{"formula": "Pt(NH3)2(OH)Cl·H2O", "sg": "P21/c", "xc": "r²SCAN+rVV10", "⟨q_Bader⟩(N) [e]": -1.09, "⟨q_Bader⟩(H) [e]": 0.50, "⟨q_Bader⟩(Pt) [e]": 0.71, "⟨q_Bader⟩(O) [e]": -1.23, "⟨q_Bader⟩(Cl) [e]": -0.57}
{"formula": "Hg2As3Br", "sg": "C2/c", "xc": "r²SCAN+rVV10", "formation energy [eV atom⁻¹]": -0.21}
{"formula": "Pt4Ho3", "sg": "R-3", "xc": "r²SCAN", "bulk modulus B [GPa]": 128}
{"formula": "SnCrZnF6", "sg": "Cc", "xc": "r²SCAN+U", "shear modulus [GPa]": 10.9, "Young's modulus [GPa]": 28.5, "Poisson ratio": 0.31, "density [g/cm^3]": 4.19, "bulk modulus (K) [GPa]": 24.4, "universal anisotropy factor A_U": 2.2}
{"formula": "Rb2Cu2ScS4", "sg": "C2/m", "xc": "r²SCAN", "formation energy [eV atom⁻¹]": -1.27}
{"formula": "Cs6H5F", "sg": "C2/m", "xc": "HSE06", "computed band-gap energy [eV]": 3.52}
{"formula": "Ag2Mg", "sg": "I4/mmm", "xc": "r²SCAN", "ε_1 at 633 nm": -19, "imaginary part of the dielectric function at 633 nm": 4.2}
{"formula": "Hf2ON2", "sg": "P1", "xc": "r²SCAN", "formation energy [eV atom⁻¹]": -2.40}